N_O point defect close to the interface of amorphous HfO2 on amorphous In2O3, within non-crystalline In2O3, 2.3 Å from interface no. 1 by TASK (remark: one site in one model; one charge is only metastable; the glass itself may hold the carrier; includes a wider rearrangement of the stack; its depth differs with its charge; the same calculation in HSE06 missed its lab check) -> transition level above valence band of amorphous In2O3 (+6/+5) -0.51 eV